Task: estimate the r2SCAN+rVV10 result for monoclinic InSe (for T = 300 K).
Answer: lattice thermal conductivity 5.1 W/(m K), isotopically pure lattice thermal conductivity 5.2 W/(m K), lattice thermal conductivity in 100 nm grains 3.3 W/(m K), lattice thermal diffusivity 3.4 mm²/s, isochoric heat capacity 1.50 MJ/(m³ K) and heat capacity weighted anharmonic linewidth percent of frequency 1.5
Experimentally, InSe (γ, R3m) has a thermal conductivity of 0.76 W/(m K) (along c).

Q: What does r²SCAN give for CaSn(BO₃)₂ (R3̄, rhombohedral) (for T = 300 K)?
A: The lattice thermal conductivity (a) is 13 W/(m K), the lattice thermal conductivity (b) is 13 W/(m K) and the lattice thermal conductivity (c) is 7.7 W/(m K).